Calculated properties

| formula | symmetry | functional | result |
|---|---|---|---|
| orthorhombic Hg(HF2)2 | Fddd, no. 70 | r²SCAN | avg. Bader charge (Hg) 1.44 e; avg. Bader charge (H) 0.74 e; avg. Bader charge (F) -0.73 e |
| BaMg2ZnSe4 | Cmcm | r2SCAN+rVV10 | ratio of bulk to shear moduli (K/G) 2.10; longitudinal sound velocity 4.26 km/s; transverse acoustic velocity 2.30 km/s; average sound speed v_avg 2.57 km/s; θD 265 K; κL,min 0.59 W/mK |